crystal & space group & theory & calculated lowest direct band-gap energy E_dir [eV] \\
\hline
MgGa2Se2Te2 & No. 5 & r2SCAN & 1.991 \\
Ca2MgTe3 & No. 164 & HSE06 & 3.181 \\